compound  theory  distance to the nearest Al atom (at the step's foot) [Å]  magnitude of its Hirshfeld spin moment (at the step's foot) [μB]
lone Mg adatom at a square-microfaceted A step on Al(111)  r2SCAN+rVV10  2.86  0.00